Task: estimate the DD-RSH-CAM result for an aluminum-on-silicon substitution (Al_Si) in moissanite-6H (silicon carbide) (Wyckoff site 2a, x = 0, y = 0, z = 0) (remark: further charges may be stable).
Answer: FWHM at 300 K of the luminescence from electron capture by a centre of charge 0 0.42 eV